Calculated properties

When Nb substituting for Al in MoAl12 (Im-3) (1 in 48) is calculated with DFT-r2SCAN, the electronic density of states near the Fermi level (within about 0.4 eV) is 0.341 states/eV per atom.

We ran rVV10 on P substituting for As (3-fold site) in As3Se2 (R-3m) (1 in 21) and found that its electronic density of states near the Fermi level (within about 0.4 eV) is 0.486 states/eV per atom.

We ran MS1 on a substitutional hafnium impurity at the scandium site (Hf_{Sc}) in rhombohedral LaMgPd4Sc2 (R-3m, #166) (sublattice concentration 1/8) and found that its electronic density of states near the Fermi level (within about 0.4 eV) is 0.616 states/eV per atom.

When a substitutional rhenium impurity at the aluminum site (Re_{Al}) (site 3 of 3) in hexagonal Al5W (P6_322, #182) (sublattice concentration 1/30) is calculated with DFT-PBEsol, the electronic density of states near the Fermi level (within about 0.4 eV) is 0.291 states/eV per atom.

When SrIrZn2 (P63/mmc) is calculated with DFT-HSE06, the electronic density of states near the Fermi level (within about 0.4 eV) is 0.439 states/eV per atom.

When Sr2YCu3O6 (P4/mmm) is calculated with BEEF-vdW, the electronic density of states near the Fermi level (within about 0.4 eV) is 0.285 states/eV per atom.

When a neutral palladium-on-antimony antisite (Pd_{Sb}) (4-fold site) in tetragonal Ba2MgPd4Sb3 (P-4m2, #115) (30 atoms/cell) is calculated with HISS, the electronic density of states near the Fermi level (within about 0.4 eV) is 0.397 states/eV per atom.

When orthorhombic AlO5Ti2 (Cmcm, #63) is calculated with DFT-HSE06, the electronic density of states near the Fermi level (within about 0.4 eV) is 0.157 states/eV per atom.

When triclinic La2Se12Ti13 (P1, #1) (dopants on nearby sites) is calculated with DFT-HSE06 (remark: doubtful: the cells may differ in a second way, such as a distortion that only some of them made, so their differences needn't come from the stated change), the electronic density of states near the Fermi level (within about 0.4 eV) is 0.548 states/eV per atom.

We ran HISS on a substitutional lead impurity at the indium site (Pb_{In}) (site 3 of 4) in monoclinic AgBiIn4 (Pm, #6) (doped with 12.5% lead) and found that its electronic density of states near the Fermi level (within about 0.4 eV) is 0.365 states/eV per atom.

When a neutral Ir-on-Ta antisite (14-fold site) in Ta8Ir (I4/mmm) (27-atom cell) is calculated with optPBE-vdW, the electronic density of states near the Fermi level (within about 0.4 eV) is 0.853 states/eV per atom.

We ran DFT-HSE06 on Sr3MgAg8 (Cm) and found that its electronic density of states near the Fermi level (within about 0.4 eV) is 0.432 states/eV per atom.

We ran DFT-r2SCAN on Pb substituting for Al in Al2C (P-3m1) (1 in 18) and found that its electronic density of states near the Fermi level (within about 0.4 eV) is 0.130 states/eV per atom.

When Ti substituting for Ta in AlB2-type TaB2 (P6/mmm) (1 in 8) is calculated with DFT (LDA), the electronic density of states near the Fermi level (within about 0.4 eV) is 0.305 states/eV per atom.

When trigonal HfS2Se2Ta (P-3m1, #164) is calculated with rVV10, the electronic density of states near the Fermi level (within about 0.4 eV) is 0.354 states/eV per atom.

We ran DFT-PBEsol on Ta3AlC2 (P63/mmc) and found that its electronic density of states near the Fermi level (within about 0.4 eV) is 0.195 states/eV per atom.

When orthorhombic C3OTi4 (Cmmm, #65) is calculated with r²SCAN+SOC, the electronic density of states near the Fermi level (within about 0.4 eV) is 0.311 states/eV per atom.

When a substitutional vanadium impurity at the titanium site (3-fold site) in rhombohedral C5Ti4W4 (R3m, #160) (sublattice concentration 1/8) is calculated with r²SCAN+SOC, the electronic density of states near the Fermi level (within about 0.4 eV) is 0.457 states/eV per atom.

We ran r²SCAN+SOC on a substitutional titanium impurity at the zirconium site (Ti_{Zr}) in tetragonal MgSc2Zr (P4/mmm, #123) (sublattice concentration 1/8) and found that its electronic density of states near the Fermi level (within about 0.4 eV) is 1.013 states/eV per atom.

When hexagonal La2Rh3Zn (P6_3/mmc, #194) is calculated with v2-sregTM, the electronic density of states near the Fermi level (within about 0.4 eV) is 0.597 states/eV per atom.

We ran DFT-HSE06 on a substitutional zinc impurity at the gallium site (Zn_{Ga}) in monoclinic C3Ga2Zr5 (C2/m, #12) (sublattice concentration 1/6) and found that its electronic density of states near the Fermi level (within about 0.4 eV) is 0.272 states/eV per atom.

We ran DFT-HSE06 on hexagonal CoCrGe (P6_3/mmc, #194) and found that its electronic density of states near the Fermi level (within about 0.4 eV) is 0.338 states/eV per atom, its spin polarization P close to the Fermi level is 29.27 % and its maximum site-projected spin moment is 2.953 Bohr magnetons.

We ran DFT-HSE06 on a neutral missing lanthanum atom (V_{La}) (12-fold site) in tetragonal AuLa5Pd2 (I4/mcm, #140) (32 atoms/cell) and found that its electronic density of states near the Fermi level (within about 0.4 eV) is 0.903 states/eV per atom.

We ran vdW-DF-cx on tetragonal Al2CoRh (P4/mmm, #123) and found that its electronic density of states near the Fermi level (within about 0.4 eV) is 0.404 states/eV per atom, its spin polarization P close to the Fermi level is 1.46 % and its maximum site-projected spin moment is 0.060 Bohr magnetons.